VIr2NbO8 (space group Cmm2) by PBEsol => calculated lowest direct band-gap energy E_dir 0.417 eV
Sn4GeSe5 (space group I4) by r2SCAN => calculated lowest direct band-gap energy E_dir 0.571 eV
monoclinic C2N4O4Te3 (space group C2/c, no. 15), +1% [100] uniaxial strain by HSEsol => calculated lowest direct band-gap energy E_dir 1.292 eV
tetragonal ordered Sn0.5Ge0.5Te2 (space group P-42c, no. 112) by r2SCAN (remark: doubtful: it relaxed to a cell whose proportions differ from the given one's by over 8%) => calculated lowest direct band-gap energy E_dir 0.059 eV
tetragonal B4NPAs2 (space group P-4m2, no. 115) by N12-SX => calculated lowest direct band-gap energy E_dir 1.272 eV, median optical transition energy 7.343 eV
Cd6MgZnS6Se2 (space group Fmm2), +3.6% biaxial strain in the (010) plane by HSE06 => calculated lowest direct band-gap energy E_dir 1.753 eV
orthorhombic Ba2HgP2 (space group Cmc21, no. 36) by WC => calculated lowest direct band-gap energy E_dir 0.381 eV
alpha-Zn3P2, biaxially strained by -2% in the (001) plane by revPBE0 => calculated lowest direct band-gap energy E_dir 1.794 eV [measured: unstrained Zn3P2 (P42/nmc): band gap = 1.5 eV (300 K, direct)]